DFT results

Q: What does LDA give for ZnBeSTe [R3m, rhombohedral] (-0.8% uniaxial strain along [0001])?
A: The energy relative to the unstrained cell is 0.544 meV/atom and the uniaxial stress, positive in tension is -1.040 GPa.

Q: What does PET-MAD-S 1.6+D3(BJ) (machine-learned potential) give for B2NP [Pmn2_1, orthorhombic] (+1.8% shear strain between [100] and [010])?
A: The energy relative to the unstrained cell is 1.732 meV/atom and the shear stress is 3.630 GPa.

Task: estimate the PBEsol result for HgSr2O2Cl2 [C2/m, monoclinic] (+1% biaxial strain in the (001) plane, other dimensions held).
Answer: energy relative to the unstrained cell 1.089 meV/atom and mean in-plane stress, positive in tension 0.784 GPa

Q: What does Tersoff (force field) give for zinc-blende Si0.5Ge0.5 [F-43m, cubic] (+1.2% uniaxial strain along [001])?
A: The energy relative to the unstrained cell is 1.038 meV/atom and the uniaxial stress, positive in tension is 1.311 GPa.

Q: What does LDA give for 1T-VSe2 [P-3m1, trigonal] (+4.5% shear strain between [1-100] and [11-20]) (remark: doubtful)?
A: The energy relative to the unstrained cell is 7.350 meV/atom and the shear stress is 2.891 GPa.

Task: estimate the r2SCAN result for Al3Ga2Sb2As3 [Cm] (+0.5% biaxial strain in the (001) plane).
Answer: energy relative to the unstrained cell 0.489 meV/atom and mean in-plane stress, positive in tension 0.618 GPa

Task: estimate the PBEsol result for GaInAsP [P-4m2, tetragonal] (+0.75% uniaxial strain along [001]).
Answer: energy relative to the unstrained cell 0.288 meV/atom and uniaxial stress, positive in tension 0.518 GPa

Q: What does PBEsol give for rhombohedral perovskite AlLaO3 (+0.75% shear strain between [1-100] and [11-20]) (remark: doubtful: the cell may not be fully relaxed)?
A: The energy relative to the unstrained cell is 0.172 meV/atom and the shear stress is 0.807 GPa.